{"compound": "coherently strained Zn on Fe(100)", "method": "r²SCAN+rVV10", "biaxial misfit strain relative to fcc (100) at equal atomic volume (tensile positive) [%]": 5.0}
{"compound": "pseudomorphic Ni film on fcc Co(111)", "method": "r²SCAN+rVV10", "biaxial misfit strain relative to the film's own fcc (111) plane (tensile positive) [%]": 1.1}
{"compound": "coherently strained V on Nb(100)", "method": "r²SCAN+rVV10", "lattice misfit of the film to the substrate, relative to the film's own bcc (100) (positive = film under tensile strain) [%]": 10.7}
{"compound": "pseudomorphic Os on bare θ-TaN(0001), ending in Ta", "method": "r²SCAN+rVV10", "epitaxial strain vs. relaxed hcp (0001) of the film material (tension > 0) [%]": 7.3}
{"compound": "coherently strained Zn on Au(100)", "method": "r²SCAN+rVV10", "coherency strain relative to bcc (100) with the same volume per atom (tensile positive) [%]": -5.0}
{"compound": "coherently strained V on W(100)", "method": "r²SCAN+rVV10", "lattice misfit of the film to the substrate, relative to the film's own bcc (100) (positive = film under tensile strain) [%]": 6.3}
{"compound": "coherently strained Rh on Ni(110)", "method": "r²SCAN+rVV10", "biaxial misfit strain relative to the film's own fcc (110) plane (tensile positive) [%]": -8.5}
{"compound": "pseudomorphic Al/TiC(100) with a clean substrate surface", "method": "r²SCAN+rVV10", "biaxial misfit strain relative to the film's own fcc (100) plane (tensile positive) [%]": 8.3, "coherency strain relative to bcc (100) with the same volume per atom (tensile positive) [%]": -3.5}
{"compound": "pseudomorphic Pt on Au(100)", "method": "r²SCAN+rVV10", "biaxial misfit strain relative to the film's own fcc (100) plane (tensile positive) [%]": 4.5}
{"compound": "coherently strained Ti on Au(110)", "method": "r²SCAN+rVV10", "biaxial misfit strain relative to fcc (110) at equal atomic volume (tensile positive) [%]": 0.1}
{"compound": "pseudomorphic Mo/TaC(100) with a clean substrate surface", "method": "r²SCAN+rVV10", "lattice misfit of the film to the substrate, relative to the film's own bcc (100) (positive = film under tensile strain) [%]": 0.2}
{"compound": "coherently strained Cu on Ag(110)", "method": "r²SCAN+rVV10", "biaxial misfit strain relative to the film's own fcc (110) plane (tensile positive) [%]": 14.5}
{"compound": "pseudomorphic Ir on Cu(100)", "method": "r²SCAN+rVV10", "biaxial misfit strain relative to the film's own fcc (100) plane (tensile positive) [%]": -7.1}
{"compound": "pseudomorphic Nb/TiC(100) with a clean substrate surface", "method": "r²SCAN+rVV10", "lattice misfit of the film to the substrate, relative to the film's own bcc (100) (positive = film under tensile strain) [%]": -7.2, "biaxial misfit strain relative to fcc (100) at equal atomic volume (tensile positive) [%]": 4.1}
{"compound": "pseudomorphic V on Rh(100)", "method": "r²SCAN+rVV10", "lattice misfit of the film to the substrate, relative to the film's own bcc (100) (positive = film under tensile strain) [%]": -10.0, "biaxial misfit strain relative to fcc (100) at equal atomic volume (tensile positive) [%]": 1.1}
{"compound": "pseudomorphic Ir on Pt(111)", "method": "r²SCAN+rVV10", "biaxial misfit strain relative to the film's own fcc (111) plane (tensile positive) [%]": 2.4}
{"compound": "pseudomorphic Rh/ZrN(100) with a clean substrate surface", "method": "r²SCAN+rVV10", "biaxial misfit strain relative to the film's own fcc (100) plane (tensile positive) [%]": 20.8, "coherency strain relative to bcc (100) with the same volume per atom (tensile positive) [%]": 7.6}
{"compound": "coherently strained W on Mo(100)", "method": "r²SCAN+rVV10", "lattice misfit of the film to the substrate, relative to the film's own bcc (100) (positive = film under tensile strain) [%]": -0.6}
{"compound": "coherent epitaxial Zr layer on a one-monolayer-thick MoS2 sheet", "method": "r²SCAN+rVV10", "epitaxial strain vs. relaxed hcp (0001) of the film material (tension > 0) [%]": -1.9}
{"compound": "coherently strained Mg on Mo(100)", "method": "r²SCAN+rVV10", "biaxial misfit strain relative to fcc (100) at equal atomic volume (tensile positive) [%]": -0.8}
{"compound": "pseudomorphic Ti on TiN(111), θ_O = 1 ML on the sites of the next N plane", "method": "r²SCAN+rVV10", "epitaxial strain vs. relaxed hcp (0001) of the film material (tension > 0) [%]": 2.0}
{"compound": "pseudomorphic Mo on Pd(110)", "method": "r²SCAN+rVV10", "biaxial misfit strain relative to fcc (110) at equal atomic volume (tensile positive) [%]": -1.8}
{"compound": "coherently strained Ni on Os(0001)", "method": "r²SCAN+rVV10", "biaxial misfit strain relative to the film's own fcc (111) plane (tensile positive) [%]": 11.4}
{"compound": "pseudomorphic Pb on Mg(0001)", "method": "r²SCAN+rVV10", "biaxial misfit strain relative to the film's own fcc (111) plane (tensile positive) [%]": -9.3}
{"compound": "coherent epitaxial Ir layer on a one-monolayer-thick WS2 sheet", "method": "r²SCAN+rVV10", "biaxial misfit strain relative to the film's own fcc (111) plane (tensile positive) [%]": 16.9}
{"compound": "pseudomorphic Re on Rh(110)", "method": "r²SCAN+rVV10", "biaxial misfit strain relative to fcc (110) at equal atomic volume (tensile positive) [%]": -2.4}
{"compound": "pseudomorphic Ti/MgO(100) with a clean substrate surface", "method": "r²SCAN+rVV10", "biaxial misfit strain relative to fcc (100) at equal atomic volume (tensile positive) [%]": 2.4}
{"compound": "coherently strained Mo on Nb(110)", "method": "r²SCAN+rVV10", "lattice misfit of the film to the substrate, relative to the film's own bcc (110) (positive = film under tensile strain) [%]": 4.8}
{"compound": "pseudomorphic Os on bare WC(0001), ending in W", "method": "r²SCAN+rVV10", "epitaxial strain vs. relaxed hcp (0001) of the film material (tension > 0) [%]": 6.5}
{"compound": "coherently strained Co on Cu(111)", "method": "r²SCAN+rVV10", "epitaxial strain vs. relaxed hcp (0001) of the film material (tension > 0) [%]": 2.2}
{"compound": "coherently strained W on Au(110)", "method": "r²SCAN+rVV10", "biaxial misfit strain relative to fcc (110) at equal atomic volume (tensile positive) [%]": 2.9}
{"compound": "coherently strained Co on Ir(100)", "method": "r²SCAN+rVV10", "coherency strain relative to bcc (100) with the same volume per atom (tensile positive) [%]": -1.8}